A surface W atom (bonded to 6 C; 2.8 Å below the surface's top heavy atom; one of 12 alike) of bare WC(0001), ending in W was studied in r²SCAN+rVV10, where its shortest bond length W-C equals 2.20 Å and its longest bond length W-C equals 2.21 Å.